formula; space group; method; result
LaInGaSn; Pmmm; DFT-r2SCAN; ρλ product along the least favorable axis 15.4 ×10⁻¹⁶ Ω m²
SrMgSi2; Pnma, no. 62; DFT-r2SCAN; ρλ product along the least favorable axis 385 ×10⁻¹⁶ Ω m²
Zr5Ir3; P63/mcm; DFT-r2SCAN; ρλ product along the least favorable axis 29.9 ×10⁻¹⁶ Ω m²
YMgZn11; C2/m, no. 12; DFT-r2SCAN; ρλ product along the least favorable axis 21.3 ×10⁻¹⁶ Ω m²
Ag2In4Ga; C2/m, no. 12; DFT-r2SCAN; ρλ product along the least favorable axis 15.3 ×10⁻¹⁶ Ω m²
Ti6Pd5Cu; Immm; DFT-r2SCAN; ρλ product along the least favorable axis 13.1 ×10⁻¹⁶ Ω m²
CaEuPd4Tl2; P-6m2; DFT-r2SCAN; "ρλ product along the least favorable axis 33.2 ×10⁻¹⁶ Ω m²; degree of spin polarization of the current -23 %"
La10Si8O3; P6/mmm, no. 191; DFT-r2SCAN; ρλ product along the least favorable axis 41.2 ×10⁻¹⁶ Ω m²